AlAs₄In₃ (space group P4̄3m), Hf_Al defect, ordered phase of the alloy by HSE06 → nearest-neighbor Hf-As distance (charge state +1) 2.60 Å, distance of the Hf atom from the lattice site, charge +1 0.01 Å